{"formula": "In4SnSb2Se", "sg": "I-42m", "xc": "MACE-MPA-0 (machine-learned potential)", "remark": "without LO-TO splitting", "ω_max(Γ) [cm-1]": 179}